First-principles data

compound  space group  method  specific surface energy [J m-2]
CdZn3Ga4Sb4Te4 (21-1)  Cm, No. 8  r²SCAN+rVV10  0.55